First-principles data

Q: What does MEAM (force field) give for tetragonal Ni3 Ti5 [P4/mmm] ((001) in-plane biaxial strain of -2.4%)?
A: The mean atomic volume is 14 A^3/atom.

Task: estimate the r2SCAN result for monoclinic Cr4 Mo3 [C2/m].
Answer: unit cell dimension a 8.948 angstrom, b 4.208 angstrom, unit-cell parameter c 4.964 angstrom, ρ 8.860 g/cm^3, mean nearest-neighbor separation 2.552 angstrom and conventional unit cell angle β 96.02 deg